Calculated properties

Fe₃N (#20), (110) surface, Fe-terminated, with FeN beneath by r²SCAN => work function 4.10 eV
Hf₉Mo₄Si (#194), (10-11) surface, Hf-terminated, with 2 Mo beneath by r²SCAN => work function 3.84 eV
La₆Sn₂Si (#38), (001) surface, La-terminated, with 2 La beneath by r²SCAN => work function 2.74 eV
Dy₂CoGa₈ (#123), (101) surface, Ga-terminated, with Ga and Dy beneath by r²SCAN => work function 4.05 eV